At the phonons alone in PBEsol, at 300 K level, CaZnAl3 [No. 107] shows an electron mean free path at 300 K of 22.2 nm. According to r2SCAN, CuHg3Se4 [No. 121] has a volume per atom of 26.8 Å³ per atom. According to r2SCAN, NaCaNdF6 [No. 143] has a maximum directional lattice thermal conductivity at 300 K from the Boltzmann transport equation with r2SCAN of 3.96 W/(m·K). At the r2SCAN+rVV10 level, Ni2CoSe4 [No. 8] shows an intraband plasma frequency for a-axis polarisation of 3.03 eV, a b-axis plasma frequency of 3.26 eV, an unscreened plasma frequency along c of 2.75 eV and a plasma frequency maximized over polarization directions of 3.26 eV. At the Ziman's formula (on r2SCAN's electron-phonon coupling, with PBEsol's spin-orbit correction) level, Zr2Be2Tl [P4/mbm] (spin-orbit: if heavy) shows a temperature coefficient of the phonon-limited resistivity at 300 K (r2SCAN, with any spin-orbit correction) of 0.405 % per K. At the HSEsol level, Al2SiTe [No. 122] shows a theoretical VBM–CBM gap of 1.49 eV. At the r2SCAN level, ScFe6Ge4 [No. 166] shows a mass density of 7.44 g cm⁻³, an energy relative to competing phases of -5 meV/atom, a cohesive energy of 4.55 eV atom⁻¹ and a density of states at the Fermi energy of 0.26 per eV per atom. According to r2SCAN, ZrTi2N [No. 65] has an electron–phonon coupling constant times mean square phonon energy (r2SCAN, including any spin–orbit correction) of 329 meV² and an α²F-weighted log-average phonon energy from r2SCAN, including any correction for SOC of 29.0 meV. At the rev-vdW-DF2 level, LaGeBi [No. 63] shows a volume per atom of 28.3 Å³ per atom. At the r2SCAN level, CuAuSiO3 [No. 9] (spin polarization neglected) shows a theoretical lowest direct bandgap of 1.41 eV. At the Boltzmann equation in r2SCAN level, BaSr2OsO6(O2) [No. 10] shows a Wigner coherence term as a fraction of the total lattice thermal conductivity at 300 K (r2SCAN, Boltzmann transport) of 8.00 %, a r2SCAN Boltzmann-transport lattice thermal conductivity anisotropy (highest/lowest direction) at 300 K of 1.49, a lowest directional κL at 300 K (r2SCAN, phonon BTE) of 2.34 W/(m·K), an average phonon broadening relative to mode frequency at 300 K from the BTE with the r2SCAN functional of 2.50 % and an average lattice thermal conductivity at 300 K (r2SCAN) of 2.83 W/(m·K). At the r2SCAN level, CdInSbTe [Pmn21] shows a ΔHf of -0.39 eV atom⁻¹. According to r2SCAN+rVV10, defect chalcopyrite ZnGa2Te4 [No. 82] has a mass density of 5.64 g cm⁻³, an energy relative to competing phases of -17 meV/atom and a cohesive energy of 2.98 eV atom⁻¹. In the lab, it shows a density of 5.67 g/cm³ (defect chalcopyrite, structure assignment uncertain). According to r2SCAN, Mg3TeSe2 [No. 15] has a ΔHf of -1.28 eV atom⁻¹. At the r2SCAN level, Ca2BiF [No. 14] shows a ΔHf of -2.26 eV atom⁻¹. According to r2SCAN+rVV10, ZnAl2Si [No. 123] has a net magnetization of 0.00 μ_B/atom. According to r2SCAN, ordered Fe3Ga0.5Al0.5 [No. 65] has a shear elastic modulus of 55 GPa and an E of 149 GPa. At the r2SCAN level, the (001) surface of Y4IrTe [No. 62] shows an E_surf of 0.78 J m⁻². According to HSE06, PrScS3 [No. 62] (remark: 4f levels left out) has a theoretical VBM–CBM gap of 2.85 eV. At the r2SCAN level, Al5As3S3 [No. 25] shows a ΔHf of -0.88 eV atom⁻¹. According to r2SCAN, Hf3As2 [No. 62] has a net magnetization of 0.00 μ_B/atom. At the r2SCAN level, the (11-20) surface of CaGe3Se4 [No. 160] shows an E_surf of 0.29 J m⁻². At the r2SCAN0 level, BaTaF7 [Pa-3] shows a ΔHf of -3.95 eV atom⁻¹. At the Boltzmann equation in r2SCAN level, Ag3P11 [No. 8] shows a Wigner coherence term as a fraction of the total lattice thermal conductivity at 300 K (r2SCAN, Boltzmann transport) of 6.51 %, a κL,max/κL,min (r2SCAN, 300 K) of 1.34, a smallest principal value of the lattice thermal conductivity tensor at 300 K calculated with the r²SCAN functional of 1.68 W/(m·K), a mean phonon Γ/ω (r2SCAN, 300 K) of 2.1 % and a BTE-calculated mean phonon thermal conductivity κph at 300 K using the r²SCAN functional of 1.98 W/(m·K).